First-principles data

* PtP2 (Pnnm): DFT (r2SCAN) cohesive energy with spin-orbit coupling 4.73 eV/atom
* sodium lithium platinum oxide (Na₂LiPt₂O₆) (#12): DFT (r2SCAN) cohesive energy with spin-orbit coupling 4.07 eV/atom
* potassium iridium fluoride (K₃IrF₈) (#139): DFT (r2SCAN) cohesive energy with spin-orbit coupling 3.72 eV/atom
* calcium yttrium tantalum oxide (Ca₂YTaO₆) (#87): DFT (r2SCAN) cohesive energy with spin-orbit coupling 6.67 eV/atom
* YTiIr₂ intermetallic (#225): DFT (r2SCAN) cohesive energy with spin-orbit coupling 6.04 eV/atom
* rubidium tantalum sulfide (RbTaS₃) (#11): r2SCAN+rVV10 cohesive energy with spin-orbit coupling 4.90 eV/atom
* NaWO₂(PO₄) (#14): DFT (r2SCAN) cohesive energy with spin-orbit coupling 5.61 eV/atom
* sodium platinum iridium sulfide (Na₂PtIr₂S₆) (#12): DFT (r2SCAN) cohesive energy with spin-orbit coupling 4.18 eV/atom